Simulation summary

ordered Cs₀.₆Na₀.₄Cl (Immm) was studied in r2SCAN+rVV10, where its average partial charge on cesium by Bader partitioning equals 0.85 e, its average partial charge on sodium by Bader partitioning equals 0.88 e and its average partial charge on chlorine by Bader partitioning equals -0.86 e.
Within r2SCAN+U, Sr₃LaMn₂Ti₂O₁₂ (R-3m) is found to have an average spin moment ms per Mn site including the moments it induces of 3.5 Bohr magnetons.
Within r2SCAN+rVV10, K7BiO2 (Cmmm) is found to have a number of 2p electrons per oxygen atom in filled states of 5.4 and an occupied O 2p band center relative to the valence band maximum of -1.48 eV.
SrEuGeSe₄ (Ama2) was studied in r2SCAN+rVV10, where its EFG tensor eigenvalue Vzz for Sr equals -5.38 ×10²¹ V/m², its asymmetry parameter η of the Sr EFG tensor equals 0.09, its magnitude of the Sr quadrupole coupling constant equals 39.7 MHz, its highest Sr NQR frequency equals 6.61 MHz, its EFG tensor eigenvalue Vzz for Eu equals -14.0 ×10²¹ V/m² and its asymmetry parameter η of the Eu EFG tensor equals 0.16.
Within DFT-r2SCAN, MgTiRhZn (F-43m) is found to have an imaginary part of the dielectric constant due to interband transitions at 3 eV of 12 and an imaginary part of the dielectric constant due to interband transitions at 5 eV of 6.2.
Within DFT-r2SCAN, TiPt4Zn3 (Pmma) is found to have an intraband plasma frequency of 4.02 eV, an rms electron group velocity at EF of 5.75 ×10⁵ m/s, a ρ0 × λ of 18.4 ×10⁻¹⁶ Ω m², a plasma frequency along the direction where it is lowest of 3.55 eV, a ħω_p (max) of 4.30 eV and a ρλ product along the best axis of 15.6 ×10⁻¹⁶ Ω m².
Within DFT-r2SCAN, LaCo4Sn12 (Im-3) is found to have a number of 5d electrons per lanthanum atom in filled states of 2.4, a centre of gravity of the occupied La 5d states with respect to the Fermi energy of -2.47 eV, a number of 4f electrons per lanthanum atom in filled states of 0.2, a centre of gravity of the occupied La 4f states with respect to the Fermi energy of -1.35 eV, a number of 3d electrons per cobalt atom in filled states of 8.0 and a centre of gravity of the occupied Co 3d states with respect to the Fermi energy of -1.63 eV.
Sc₃Au₂In (P-3m1) was studied in DFT-r2SCAN, where its calculated energy gap equals 0.0 eV.
CdRh₂O₄ (Fd-3m) was studied in DFT-r2SCAN, where its shear modulus μ equals 43.9 GPa, its elastic modulus (E) equals 122 GPa, its negative ratio of transverse to axial strain equals 0.39, its calculated density equals 7.46 g/cm^3, its bulk modulus under hydrostatic loading equals 189 GPa and its A^U equals 0.69.
MnAu₁₄Sb (Amm2) was studied in DFT-r2SCAN, where its cell volume per atom equals 18 Å^3/atom.
TiAgAl2 (P4/mmm) was studied in DFT-r2SCAN, where its wavelength of the dip in R(λ) equals 420 nm and its reflectance at the dip equals 49 %.
Within DFT-r2SCAN, GdOs₂Al₂B (P4/mmm) is found to have a reflectance at 450 nm of 34 %, a reflectance at 550 nm of 40 %, a reflectance at 633 nm of 45 % and a reflectance at 650 nm of 45 %.
Li15Pd4 (I-43d) was studied in DFT-r2SCAN, where its cell volume per atom equals 16 Å^3/atom.
Cs₂PS₅ (P-1) was studied in r2SCAN+rVV10, where its heat of formation equals -0.9 eV per atom.
Within DFT-r2SCAN, Hf₆C₂N₃ (P-31m) is found to have a cell volume per atom of 13 Å^3/atom.
Within DFT-r2SCAN, Dy₂Pd₂Cd (P4/mbm) is found to have a K0 of 90 GPa.
Within DFT-r2SCAN, ScMg₆Ag (P4/mmm) is found to have a lightness (L*) of 88, an a* of 1, a yellowness (b*) of 1 and a C* (CIELAB color) of 2.
Ni₂PtBi₆ (P-31m) was studied in r2SCAN+rVV10, where its 3d-projected local density of states at the Fermi level per eV per nickel atom equals 0.38, its 5d-projected local density of states at the Fermi level per eV per platinum atom equals 0.18, its 6s-projected local density of states at the Fermi level per eV per bismuth atom equals 0.043 and its 6p-projected local density of states at the Fermi level per eV per bismuth atom equals 0.40.
Within DFT-r2SCAN, Sc₃Ru₂Sn (P4/mmm) is found to have a real part of the dielectric function at 633 nm of -1.3 and an optical dielectric constant (imaginary part, 633 nm) of 20.
CaTe2 (I4/mcm) was studied in r2SCAN+rVV10, where its K0 equals 41 GPa.
Na₂MgMnO₄ (P2/m) was studied in r2SCAN+U, where its heat of formation equals -2.2 eV per atom.
Within r2SCAN+rVV10, Ag₂ZnSnTeS₃ (Cm) is found to have an electron effective mass in a direction tilted 8 degrees from the a axis of 0.12 m0, a b-axis electron effective mass of 0.12 m0 and an electron effective mass at 8° from c* of 0.18 m0.
Ca₂Ir₂Zn (Immm) was studied in DFT-r2SCAN, where its shear modulus μ equals 41.3 GPa, its elastic modulus (E) equals 108 GPa, its negative ratio of transverse to axial strain equals 0.31, its calculated density equals 8.62 g/cm^3, its bulk modulus under hydrostatic loading equals 90.4 GPa and its A^U equals 0.60.
Ag₂GeTe₂S (Cmc2₁) was studied in r2SCAN+rVV10, where its K0 equals 49 GPa.
FeCl₂F₂ (Cmmm) was studied in DFT-HSE06, where its size of the largest magnetic moment inside any iron atomic sphere equals 4.03 Bohr magnetons, its size of the largest magnetic moment inside any chlorine atomic sphere equals 0.23 Bohr magnetons and its size of the largest magnetic moment inside any fluorine atomic sphere equals 0.19 Bohr magnetons.
Within DFT-r2SCAN, K₃Ag₂O₄ (Cmcm) is found to have a cell volume per atom of 19 Å^3/atom.
Fe₂RhAu (Pmmm) was studied in DFT-r2SCAN, where its heat of formation equals 0.0 eV per atom.
Mn₃SnO₈ (P6₃mc) was studied in DFT-HSE06, where its calculated Eg (direct) equals 3.38 eV and its calculated energy gap including spin-orbit interaction equals 3.35 eV.
CuMg₃₁O₃₂ (Pm-3m) was studied in DFT-r2SCAN, where its elastic tensor component C11 equals 253 GPa, its elastic tensor component C12 equals 118 GPa and its elastic tensor component C44 equals 153 GPa.
ZrMn₂ (P6₃/mmc) was studied in DFT-r2SCAN, where its g(EF) equals 0.49 per eV per atom.
Cs₂AgGdCl₆ (Fm-3m) was studied in r2SCAN+rVV10 shifted to the HSE06 gap, where its photon energy hν at the 10 per micron onset of direct absorption equals 6.54 eV, its direct absorption coefficient at 589 nm equals 0.00 per μm and its η_max of an ideal 0.5 μm thick solar cell (direct transitions only) equals 0.0 %.
Bi₃InSe₆ (P2₁/m) was studied in r2SCAN+rVV10, where its b-axis electron effective mass equals 0.20 m0, its effective electron mass at 12° to the [10−1] direction equals 0.39 m0 and its effective electron mass at 12° to the [101] direction equals 0.53 m0.